Computed values

- N5TaTi2W2 in P3m1, #156, C at the N position (C_N) (next to 3 Ta and 3 Ti), 1 in 20: r²SCAN+SOC (remark: doubtful: it includes the strain energy of another functional's geometry) substitution energy E_sub 1.90 eV
- calcium iridate (CaIrO3) in P6_322, #182, Cr at the Ir position (Cr_Ir), 1 in 6: PBEsol (remark: doubtful) substitution energy E_sub -3.97 eV
- C2Ge5Si9 in Pmm2, #25, As at the Ge position (As_Ge) (next to 1 C), 1 in 20: HSE06 substitution energy E_sub 0.67 eV
- tetragonal yttrium dicarbide, Ge at the C position (Ge_C), 1 in 16: PBEsol substitution energy E_sub 1.68 eV
- PdTa in P4/nmm, #129, Y at the Pd position (Y_Pd), 1 in 16: HSE06 substitution energy E_sub 3.03 eV
- Cd3SeTe5Zn3 in P1, #1, In at the Cd position (In_Cd) (site 2 of 3), 1 in 6: SOGGA (remark: doubtful: it includes the strain energy of another functional's geometry) substitution energy E_sub 0.80 eV
- AsCoSc2 in Amm2, #38, Zn at the As position (Zn_As), 1 in 6: HSE06 substitution energy E_sub 3.06 eV
- ScIn in P4/mmm, Hf substituting for Sc, 1 in 16: MS-B86bl (remark: doubtful: it includes the strain energy of another functional's geometry) substitution energy E_sub 0.71 eV
- Ag3NO3Se in R3c, #161, P at the N position (P_N), 1 in 4: LDA (remark: doubtful: it includes the strain energy of another functional's geometry) substitution energy E_sub -0.85 eV
- ZnMoO4 in P2/c, Rh substituting for Mo, 1 in 4: BLYP (remark: doubtful: it includes the strain energy of another functional's geometry) substitution energy E_sub 7.02 eV
- Sb2Se2Te in R-3m, #166, As at the Sb position (As_Sb), 1 in 14: LDA (remark: doubtful: it includes the strain energy of another functional's geometry) substitution energy E_sub 0.53 eV
- Ba2O2S2Si in P2_1/m, #11, Cl at the S position (Cl_S) (5-fold site), 1 in 8: r2SCAN substitution energy E_sub 0.88 eV
- AuNiTi2 in P4mm, #99, Mn at the Ni position (Mn_Ni), 1 in 8: r2SCAN substitution energy E_sub 0.48 eV
- AlIn7Sb8 in P1, #1, Pb at the In position (Pb_In) (site 7 of 7), 1 in 14: r²SCAN+SOC (remark: doubtful: it includes the strain energy of another functional's geometry) substitution energy E_sub 0.94 eV
- antifluorite magnesium germanide in Fm-3m, #225, Cl at the Ge position (Cl_Ge), 1 in 16: r2SCAN substitution energy E_sub 0.81 eV
- Y2AuP2O in C2/m, F substituting for O, 1 in 6: SevenNet-0 (machine-learned potential) substitution energy E_sub -0.18 eV
- Ba2Ge4IrPt3 in P-4m2, #115, Cs at the Ba position (Cs_Ba), 1 in 8: HSE06 substitution energy E_sub 2.90 eV
- copper germanium sulfide (Cu2GeS3) in Imm2, #44, Cd at the Cu position (Cd_Cu), 1 in 10: HSE06 substitution energy E_sub 0.24 eV
- MgCu2SiSe4 in Pmn21, Ag substituting for Si, 1 in 4: r2SCAN substitution energy E_sub 2.37 eV
- CoNi6RuSi8 in Pm, #6, Al at the Si position (Al_Si) (site 7 of 8), 1 in 16: r2SCAN substitution energy E_sub 0.07 eV
- AlAsInSb in P3m1, #156, Mg at the In position (Mg_In) (next to 1 As and 3 Sb), 1 in 8: LDA (remark: doubtful: it includes the strain energy of another functional's geometry) substitution energy E_sub -0.31 eV
- AgGeInS4 in I-4, #82, Se at the S position (Se_S), 1 in 20: r2SCAN substitution energy E_sub 0.17 eV
- Pt3Si8Ti4Zr in Pm, #6, Co at the Pt position (Co_Pt) (site 2 of 3), 1 in 6: PET-OMat-S (machine-learned potential) substitution energy E_sub 0.28 eV
- GeLa6Te5 in C2/m, #12, Se at the Te position (Se_Te) (site 3 of 3), 1 in 15: HSE06 substitution energy E_sub -0.54 eV